DFT results

Compound & Space group & Case & Functional & Result \\
\hline
HfTiO2S2 & Cmmm, #65 & at 8 gigapascals & PBEsol & d_max from O to its first coordination shell 2.075 Å; ΔV/V0 -4.729 % \\
CdSnO3 & C2/m, #12 & biaxially strained by +1% in the (001) plane & LDA & d_max from O to its first coordination shell 2.212 Å; (001) out-of-plane strain -1.339 % \\
HfO2 & Pca21 & +0.75% biaxial strain in the (001) plane & PBEsol & d_max from O to its first coordination shell 2.239 Å; (001) out-of-plane strain -0.496 % \\
MgZnO2 & Cm, #8 & +0.75% [100] uniaxial strain & PBE & d_max from O to its first coordination shell 2.026 Å; mean lateral strain ε_lat -0.240 % \\